First-principles data

r²SCAN gives Cu2CdSiTe3S in Cm a hole mass (harmonic mean over directions) of 0.249 m_e, a highest zone-centre vibration of the computed cell of 431.8 cm⁻¹ and an energy of mixing from Cu2CdSiS4 and Cu2CdSiTe4 in the I-42m structure of 28.41 meV/atom.

HSE06 gives Si6Sn2CGe3 in Fmm2 a hole mass (harmonic mean over directions) of 0.281 m_e, a shear modulus (Hill average) of 48.59 GPa, a Young's modulus (Hill average) of 121.2 GPa, a highest zone-centre vibration of the computed cell of 682.8 cm⁻¹, an energy of mixing from Si2CGe and Si2SnGe in the Fmm2 structure of 40.33 meV/atom and a Poisson's ratio (Hill average) of 0.247.

r2SCAN+D3(BJ) gives LaLuO3 in P-6m2 a hole mass (harmonic mean over directions) of 1.809 m_e.

r²SCAN gives PbZn4S4Te in R3m (remark: doubtful: the gap is so narrow that the bands may be inverted) a hole mass (harmonic mean over directions) of 0.349 m_e.

PBEsol predicts that MgCdO2 in R3m (remark: doubtful) has a hole mass (harmonic mean over directions) of 0.579 m_e.

r2SCAN+D4 predicts that BiSbTe3 in Pmn21 has a hole mass (harmonic mean over directions) of 0.359 m_e. Experimentally, BiSbTe3 (R-3m) has a hole mass of 0.14 m_e (single crystal, cyclotron mass, field normal to sample surface, p-type metallic sample, Shubnikov-de Haas oscillations).

PBEsol+U predicts that GaVO4 in Cmcm has a hole mass (harmonic mean over directions) of 1.756 m_e.

optB88-vdW predicts that Al2S2Se in Immm has a hole mass (harmonic mean over directions) of 0.455 m_e.

optB88-vdW gives KLiTe in P4/nmm (remark: doubtful) a hole mass (harmonic mean over directions) of 0.640 m_e.

r²SCAN predicts that Be2ZnSe2Te in I-4m2 has a hole mass (harmonic mean over directions) of 0.326 m_e.

PBEsol+U gives ZnAlGaSe2STe in P1 a hole mass (harmonic mean over directions) of 0.313 m_e.

r²SCAN gives SrPdF6 in R-3m (remark: doubtful) a hole mass (harmonic mean over directions) of 4.506 m_e.

PBEsol predicts that Mg2Cd2S3Se in R3m has a hole mass (harmonic mean over directions) of 0.410 m_e, a shear modulus (Hill average) of 16.87 GPa, a Young's modulus (Hill average) of 46.00 GPa, an elastic constant C11 of 85.22 GPa and an elastic constant C12 of 45.09 GPa.

TPSS gives SrH2CdO2Cl2 in P3m1 (remark: doubtful) a hole mass (harmonic mean over directions) of 3.183 m_e.

r²SCAN predicts that MgCdAg2Sc2Te6 in P1 (remark: doubtful) has a hole mass (harmonic mean over directions) of 0.945 m_e.

PBEsol predicts that Ca4ZnSe5 in I-4m2 has a hole mass (harmonic mean over directions) of 1.465 m_e, a shear modulus (Hill average) of 4.84 GPa, a Young's modulus (Hill average) of 13.92 GPa, an elastic constant C11 of 52.54 GPa and an elastic constant C12 of 23.19 GPa.